DFT results

## TiNiAl (space group Imma), (110) surface
r2SCAN results
surface energy σ: 2.2 J/m^2

## CsRb2SeF (space group Pna21), (010) surface
r2SCAN results
remark: perhaps lowered by a distortion
surface energy σ: 0.2 J/m^2

## chalcopyrite MgSnSb2, (211) face
r2SCAN+rVV10 results
surface energy σ: 0.6 J/m^2

## Ni2 Y1 Zn3 (space group P6/mmm), (30-31) face, NM calculation
PBEsol results
surface energy σ: 1.6 J/m^2

## N4 Sc5 (space group R-3m), (0001) face
r2SCAN results
surface energy σ: 1.7 J/m^2

## CuMnS2 (space group I-42d), (213) surface
r2SCAN results
surface energy σ: 0.6 J/m^2

## Nb1 Re5 Ta4 (space group R-3m), (10-17) face
r2SCAN results
surface energy σ: 3.6 J/m^2

## Al1 Ga7 Sb8 (space group F-43m), (110) face
r2SCAN+rVV10 results
surface energy σ: 0.7 J/m^2

## C1 S6 Si1 Tl4 (space group P-1), (10-2) face
r2SCAN+rVV10 results
surface energy σ: 0.2 J/m^2

## Ge1 Pt6 Rh1 (space group I-42m), (301) face
r2SCAN results
surface energy σ: 1.7 J/m^2

## Zr2Fe3Ni (space group R-3m), (11-26) surface
r2SCAN results
surface energy σ: 2.4 J/m^2

## Ge1 N1 O1 Rb1 (space group Ima2), (010) face
r2SCAN results
surface energy σ: 0.7 J/m^2

## Br1 P7 Sr2 (space group P213), (210) face
r2SCAN results
surface energy σ: 0.3 J/m^2

## Ir2 La4 O9 (space group P321), (0001) face
r2SCAN results
remark: may be polar
surface energy σ: 1.1 J/m^2

## Co1 Re3 (space group R-3m), (01-12) face
r2SCAN results
surface energy σ: 3.2 J/m^2

## As17 Si4 Sm18 (space group P-3m1), (0001) face
r2SCAN results
surface energy σ: 1.2 J/m^2

## ZrZnGa2 (space group P4/mmm), (211) surface
r2SCAN results
surface energy σ: 1.5 J/m^2

## Nb1 Si2 Ta3 (space group Cmmm), (110) face
r2SCAN results
surface energy σ: 2.6 J/m^2

## Cu3 Ir8 Li4 Sb4 Sc3 Sn6 Zr7 (space group Cm), (20-1) face
r2SCAN results
remark: may be polar
surface energy σ: 1.7 J/m^2

## MgZnGe2Te5 (space group P3m1), (0001) surface
r2SCAN+rVV10 results
remark: perhaps lowered by a distortion
surface energy σ: 0.2 J/m^2

## ThCr2Si2-type LuIr2Si2 (space group I4/mmm), (001) face, alternative termination
r2SCAN results
surface energy σ: 1.9 J/m^2

## Al2 Ga1 Ta1 (space group I-4m2), (001) face
r2SCAN results
surface energy σ: 2.0 J/m^2

## PbIn16Se7S16 (space group Cmm2), (201) surface
r2SCAN results
remark: may be polar
surface energy σ: 0.4 J/m^2

## Co13 Mn8 Sb8 (space group R3m), (10-11) face
r2SCAN results
surface energy σ: 1.7 J/m^2

## Li6 O48 Sb17 Ta1 (space group C2), (11-1) face
r2SCAN results
surface energy σ: 0.8 J/m^2

## Ta4Ni3Os3Rh2 (space group Pm), (010) surface, no spin
r2SCAN results
surface energy σ: 2.8 J/m^2

## Ni3B (space group Pnma), (111) surface, no spin
r2SCAN+rVV10 results
surface energy σ: 2.9 J/m^2

## Ni1 Pr2 Sn6 (space group Cmmm), (100) face, NM calculation
r2SCAN results
surface energy σ: 0.9 J/m^2

## Co1 Cr1 O4 Sc1 (space group Imma), (001) face
r2SCAN results
remark: may be polar
surface energy σ: 1.4 J/m^2

## Li3 S8 V1 Zn4 (space group P-4), (103) face
r2SCAN results
surface energy σ: 0.5 J/m^2

## LuHf2Os6 (space group R-3m), (01-18) surface
r2SCAN results
surface energy σ: 2.7 J/m^2

## Ni1 Sb1 Zr1 (space group F-43m), (100) face, NM calculation
r2SCAN results
surface energy σ: 1.3 J/m^2